## amorphous InGaZnO4 (cooled at 3 K/ps), O atom (bonded to 2 In and 2 Ga; 3.28 Å from the defect) at an O vacancy (charge 0; the missing O was bonded to 1 In, 1 Ga and 1 Zn; nearest metals Ga at 1.5 Å, Zn at 1.8 Å, In at 1.8 Å, In at 3.4 Å and Zn at 3.4 Å)
HSE06 on r²SCAN geometries results
remark: such values missed their lab check; a learned potential made the glass; the sign means little, as η is near 1
C_Q(¹⁷O): -3.90 MHz